Calculations on the AgInTe$_{2}$(110)/GaP(110) interface with r2SCAN+rVV10 with HSE06 band edges yield a band offset VBM(AgInTe$_{2}$) − VBM(GaP) of 0.22 eV and a band offset CBM(AgInTe$_{2}$) − CBM(GaP) of -1.20 eV.
Calculations on Fm-3m CaS(100) on C2/m PaOBr3(10-1) with r2SCAN+rVV10 with HSE06 band edges yield a band offset VBM(CaS) − VBM(PaOBr$_{3}$) of 1.87 eV and a band offset CBM(CaS) − CBM(PaOBr$_{3}$) of 2.46 eV.
With r2SCAN+rVV10 with HSE06 band edges, we obtain for the Ca$_{2}$AsI(10$\bar{1}$4)/Ca$_{4}$As$_{2}$O(001) interface a band offset VBM(Ca$_{2}$AsI) − VBM(Ca$_{4}$As$_{2}$O) of 0.02 eV and a band offset CBM(Ca$_{2}$AsI) − CBM(Ca$_{4}$As$_{2}$O) of 0.26 eV.
Calculations on the ScNiBi(110)/In$_{4}$Te$_{3}$(010) interface with r2SCAN+rVV10 with HSE06 band edges yield a band offset VBM(ScNiBi) − VBM(In$_{4}$Te$_{3}$) of 0.19 eV and a band offset CBM(ScNiBi) − CBM(In$_{4}$Te$_{3}$) of -0.08 eV.